First-principles data

According to r²SCAN ΔSCF on r²SCAN+rVV10 geometries, a C atom (in CF; bonded to F, and to Ru of the surface) of reacted CF3 (split into CF (on Ru) and 2 × F (on Al and Ru)) on bare RuAl(110) (coverage 1.00 per nm²) (remark: its lab check passed, but had no case like this; other products may be lower) has a C 1s core-level binding energy relative to EF (calibrated against one experimental peak) of 285.91 eV.

According to DFT (PBEsol), adsorbed atomic C on the (0001) surface of Ru (P63/mmc) (unreconstructed, with the B step (close-packed, with a triangular microfacet), on the vicinal (01-19) surface with terraces 10.5 Å wide on average, between A and B steps in turn, one C per 8.1 Å of step, with C in the terrace's middle, in an hcp hollow, bonded to 3 Ru of the terrace) has a perpendicular distance d⊥ above the bulk-terminated terrace of 0.99 Å and a shortest carbon-ruthenium distance of 1.92 Å.

According to LAK + defect scattering theory, an aluminum-on-copper antisite defect (AlCu) in CuAl2 (I4/mcm, #140) (remark: not checked against measurements) has a Δρ0,avg/c in the dilute limit of 1.49 μΩ cm per at.%.

At the r²SCAN+rVV10 level, Rh6/Cu(100) (lowest form found, unreacted with the surface) (remark: this method missed its lab check; the program warned about an electronic state) shows a detachment energy of one atom to an isolated adatom of 1.45 eV.

At the r2SCAN meta-GGA level, Sc on the Al sublattice at the Σ3 (112)[1-10] symmetric tilt GB of Cu3Au-structured Al3Sc (one antisite atom per 1.64 nm²) (remark: not checked against measurements; the host has moments that may be an artifact; the cut leaves faces that lie above the crystal's plain ones) shows a Rice-Wang change in work of separation per antisite atom, with the antisite atom left at its as-cleaved site (negative = embrittling) of 1.19 eV, a change in the work of separation per area (antisite atom left where the cleavage finds it) of 0.12 J/m² and a free-surface segregation energy from a substitutional site in bulk Al3Sc (negative if bound) (antisite atom left where the cleavage finds it) of -0.70 eV.

At the transition-state theory on rev-vdW-DF2//r²SCAN+rVV10 level, the reaction F* + HfCl4 → Cl* + HfFCl3 on amorphous SiO2 slab terminated by 4.1 F per nm² (1.45 nm² cell, gas at 10 Pa) (remark: this method missed its lab check on sticking probabilities; an unconfirmed saddle; one patch of a glass that a learned potential made; the slab has a lower form; with estimated vibrations) shows a lg(r_net / s⁻¹) per site, competing pathways excluded, T = 150 °C of -7.4, a lg(r_net / s⁻¹) per site, competing pathways excluded, T = 250 °C of -6.1, a lg(r_net / s⁻¹) per site, competing pathways excluded, T = 350 °C of -5.1 and a lg(r_net / s⁻¹) per site, competing pathways excluded, T = 450 °C of -4.4.

At the HSE06 hybrid DFT level, a nitrogen self-interstitial (N_i) in wurtzite AlN (P63mc, #186) (charge +2, spin 1/2, about C1 symmetry, nucleus: N with 4 Al at 1.82 to 1.91 Å, 3.64 Å from the atom with the most spin) shows a local p-channel spin population (PAW-sphere projection) of 0.019 electrons.

According to r²SCAN+rVV10, an antiparallel bilayer of MoS2 in AbA CbC stacking (sites lettered from the bottom, anions in capitals) (remark: not checked against measurements) has a zone-center VBM energy with the top-side vacuum level set to zero of -5.738 eV, a fraction of the VBM state localized on layer 1 from the bottom of 50 %, a fraction of the VBM state localized on layer 2 from the bottom of 50 %, a conduction band minimum at K relative to the top vacuum level of -4.390 eV, a layer-projected weight of the conduction band minimum (CBM) on layer 1 from the bottom of 50 % and a layer-projected weight of the conduction band minimum (CBM) on layer 2 from the bottom of 50 %.

According to r²SCAN+rVV10, one K atom on free-standing monolayer 1H-WSe2 with O in place of one Se of the upper face (where it lands from above) (remark: the spin state depends on the k-mesh) has a site-projected moment of K (Hirshfeld scheme) of 0.00 μ_B and a total magnetic moment of 1 μ_B.

At the rev-vdW-DF2 level, CF2 adsorbed on bare Co(0001) (coverage 1.19 per nm², reacted: split into CF (on Co) and F (on Co), 1 C-F bond opened) (remark: the same calculation in r2SCAN+rVV10 missed its lab check; other products may be lower) shows an adsorption energy with surface reaction, referenced to the gas-phase molecule (exothermic negative) of -3.42 eV.

At the CCSD(T)//ωB97X-D3(BJ) level, gaseous PtI4 (name: platinum tetraiodide) (remark: not checked against measurements) shows an adiabatic ionisation energy to the rearranged cation of 8.07 eV and an electron affinity E(optimized neutral) − E(optimized anion) of 4.40 eV.

According to r2SCAN meta-GGA, an In atom (bonded to 5 O at 2.03 to 2.28 Å) in amorphous indium-zinc oxide (1:1 In:Zn) (defect-free, quenched sample 1) (remark: such values missed their lab check, which had only other elements; a learned potential made the glass; the sign means little, as η is near 1) has an indium-115 quadrupolar coupling C_Q of -248 MHz and a η (EFG) of 0.98.

At the harmonic transition-state theory on optB88-vdW//rev-vdW-DF2 level, NH3* + I* -> NH2* + HI* on Co/Si-terminated CoSi (100) (remark: the same calculation in rev-vdW-DF2 missed its lab check on barriers) shows a log10(kf/s⁻¹) at 200 °C, per site at unit coverages of -0.4, a log10(kf/s⁻¹) at 300 °C, per site at unit coverages of 1.8, a log10(kf/s⁻¹) at 400 °C, per site at unit coverages of 3.4 and a log10 of the reverse rate coefficient in s⁻¹ per surface site at 300 °C, for unit coverages of the reacting species of 10.5.

At the binary-encounter-Bethe (BEB) theory on Hartree-Fock orbitals with an ωB97M-V threshold level, gaseous Rh(allyl)(CO)3 (name: (allyl)tricarbonylrhodium) (remark: not checked against measurements; Hartree-Fock's electronic state may differ from DFT's) shows a total electron-impact ionization cross section at 50 eV of 17.7 Å², a total electron-impact ionization cross section at 70 eV of 19.5 Å², a total electron-impact ionization cross section at 100 eV of 19.7 Å², a total electron-impact ionization cross section at 200 eV of 16.5 Å², a total electron-impact ionization cross section at 500 eV of 10.1 Å² and a total electron-impact ionization cross section at 1000 eV of 6.25 Å².

At the r²SCAN-D4//ωB97X-D3(BJ) level, the loss of O⁻ from MnO3 on gas-phase electron attachment to leave neutral MnO2 (remark: not checked against measurements; the double hybrid and the other functionals disagree) shows an Eth (thermochemical, 0 K) of 2.99 eV.

According to r²SCAN+rVV10, the band of the N-H stretch of weakly hydrogen-bonded NH bonded to two Si (9 modes per cell) on β-Si3N4(0001) with 6.0 Cl and 6.0 NH per nm² (1.5 nm² cell) (remark: such values missed their lab check in r2SCAN+rVV10; rough for a hydrogen-bonded group) has a Morse-estimated fundamental ν01 of 3359 cm⁻¹.

At the RPBE//r²SCAN+rVV10 level, the reaction S(g) → S(surface) on initially unpassivated nickel (100) surface with sulfur adsorbed to an areal density of 1.0 atoms/nm² (0.96 nm² cell) (remark: r2SCAN+rVV10 missed its lab check) shows a mean energy of reaction for building up this coverage from zero of -5.39 eV.

According to scalar-relativistic r²SCAN, an isolated system of one neutral scandium atom and one neutral niobium atom (lowest electronic state found, classical scattering by the repulsive part of the potential, Nb striking Sc at rest, by laboratory energy) (remark: not checked against measurements) has an elastic stopping cross section at 307 eV of 525 eV Å², an elastic stopping cross section at 920 eV of 984 eV Å², an elastic stopping cross section at 3067 eV of 1760 eV Å² and an elastic stopping cross section at 9200 eV of 2600 eV Å².

According to DFT (PBEsol), a 5-atom Mo cluster on θ-TaN(0001) with a full layer of NH in the sites of the next N (lowest flat-lying form) (remark: an idealized termination) has a minimum Mo–Mo distance within the cluster of 2.15 Å, a distance to the nearest surface N atom of 2.08 Å, a sum of the Bader charges of the cluster atoms of 1.97 e, a Hirshfeld-partitioned net spin moment on the supported cluster of 1.3 μ_B and a binding energy of the cluster to the surface, relative to the free cluster in the same frozen geometry (positive if bound) of 4.48 eV.

According to HSE06 ΔSCF on r²SCAN+rVV10 geometries, a surface O atom (bonded to H and 2 Al; donating an H bond to O; 2.5 Å below the adsorbate-free surface's top heavy atom) beside intact adsorbed BCl3 on amorphous Al2O3 with 7.2 OH per nm² (coverage 0.90 per nm²) (remark: its lab check passed, but had no case like this; one small patch, and a learned potential made the glass; the surface is metastable, as it has a lower form; a bond of the surface opens) has a binding energy Eb of the oxygen 1s level with respect to the vacuum level of the surface without adsorbates (calibrated to one measured line) of 538.09 eV and an O 1s CLS relative to the substrate component of 2.10 eV.

At the optB88-vdW//rev-vdW-DF2 level, the surface reaction HF* + O* → OH* + F* on the Rh(211) surface (remark: the same calculation in rev-vdW-DF2 missed its lab check; a lower minimum lies just before the saddle; the top lies below the separated reactants or products) shows an Ea relative to separately adsorbed reactants of -0.10 eV.

At the HISS + transition-state theory with a kT/h prefactor level, an N vacancy close to the Si3N4/GaN interface for the two polar orientations of GaN (5.1 Å into the amorphous Si3N4 from interface 1, the Ga face, (0001), of GaN against Si3N4, total charge +1, reaction: among the atoms of the N vacancy + H2, a step that breaks Si-N, Si-N and H-H and forms H-Si, N-Si, Si-H, Si-H and Si-N) (remark: one path at one site in one model; a more direct path may be much lower; not checked against measurements) shows a log10(kf/s⁻¹) with zero-point energy correction at 125 °C of 5.7 and a log10(kf/s⁻¹) with zero-point energy correction at 400 °C of 8.9.

According to rev-vdW-DF2, Ni(CH3CH(CH3)NC(CH3)NC(CH3)CH3) adsorbed on Al/Ni-terminated NiAl(110) has a q_Bader(ads) of -1.79 e, a work function change upon adsorption at one adsorbate per 1.64 nm² of -0.92 eV and a top harmonic vibrational frequency of the adsorbed species of 3049 cm⁻¹.

According to r2SCAN meta-GGA, an O atom (bonded to 1 In and 2 Ga; 2.79 Å from the defect) at an O vacancy holding one H (charge +1; as H on metal; the missing O was bonded to 2 In and 1 Ga; nearest metals Ga at 1.9 Å, In at 2.1 Å, In at 2.5 Å, Ga at 3.5 Å and In at 3.5 Å) in a-InGaZnO4 obtained at a quenching rate of 270 K ps⁻¹ (remark: not checked against measurements; a learned potential made the glass; without the cell's charged background, about 0.2 eV higher per unit of positive charge; with the core hole its sign may differ) has an initial-state ΔBE(O 1s) vs. the O mean in the defect-free film of 0.91 eV and an initial-state O 1s core-level binding energy shift relative to the same atom in the defect-free structure of 0.08 eV.

According to rev-vdW-DF2, Mo adatom on a free-standing 1H-TaS2 monolayer containing a single top-layer S vacancy (at the transition state for passing through) has a height relative to the layer mid-plane (negative below) of -0.92 Å, a Bader charge on the Mo atom of 0.81 e, a site-projected moment of Mo (Hirshfeld scheme) of 0.00 μ_B, a total magnetic moment of 0 μ_B, a r_min(Mo–S) of 2.36 Å and a r_min(Mo–Ta) of 2.67 Å.

According to HSE06 hybrid DFT, interstitial B in Si2ON2 (Cmc21) (with the pure elements as reservoirs) (remark: a lower state may be missing; not checked against measurements) has a defect formation enthalpy with the Fermi energy at midgap of 4.60 eV, a most stable charge state with the Fermi level at midgap of -1 e, an energy of formation for net charge +3 with the electron chemical potential at the VBM of -1.08 eV, an energy of formation for net charge +2 with the electron chemical potential at the VBM of 0.28 eV, an energy of formation for net charge +1 with the electron chemical potential at the VBM of 2.16 eV and an energy of formation for net charge 0 with the electron chemical potential at the VBM of 4.67 eV.

According to r2SCAN meta-GGA, a random fcc Ag0.75Au0.25 alloy has an average net atomic charge of Au from Bader analysis of -0.27 e and an average net atomic charge of Ag from Bader analysis of 0.09 e.

At the rev-vdW-DF2//r²SCAN+rVV10 level, the reaction Hf* + TiF4(g) → [1 Ti in Hf's place]* + HfF4(g) at a top Hf atom (originally bonded to 5 O) on bare a-HfO2 (1.19 nm² cell) (remark: not checked against measurements; one patch of a glass that a learned potential made) shows a conversion reaction energy of 0.43 eV.

According to PBE0-D3(BJ)//ωB97X-D3(BJ), the reaction CH2ClCH2Cl(g) + e⁻ → CH2ClCHCl⁺(g) + H⁻(g) + e⁻ (parent molecule: 1,2-dichloroethane) (remark: not checked against measurements) has an Eth (thermochemical, 0 K) of 11.53 eV.

At the CCSD(T)//ωB97X-D3(BJ) level, the gas-phase reaction e + MoOClBr → MoOBr + Cl⁺ + 2e (remark: not checked against measurements; some of this molecule's thresholds have a large triples correction) shows an Eth (thermochemical, 0 K) of 17.27 eV.

According to HSE06 hybrid DFT, V_O–H complex near the a-Al2O3/a-InGa3Zn2O8 interface (0.3 Å into the amorphous InGa3Zn2O8 from interface 1) (remark: one site in one model; one charge is only metastable; the glass itself may hold the carrier; the passivant doesn't stay bonded at the defect; includes a wider rearrangement of the stack; its depth differs with its charge; this method missed its lab check) has an ε(+3/+1) − E_VBM, a-InGa3Zn2O8 of 3.01 eV.

According to ωB97M-V//ωB97X-D3(BJ), gaseous MoCl4(NMe2) (name: tetrachloro(dimethylamido)molybdenum) (remark: not checked against measurements) has an IP_vert of 8.79 eV, an adiabatic ionisation potential (AIP) of 8.53 eV, an EA_v of 3.46 eV, an electron affinity E(optimized neutral) − E(optimized anion) of 3.76 eV and a vertical detachment energy (VDE) of the anion of 3.93 eV.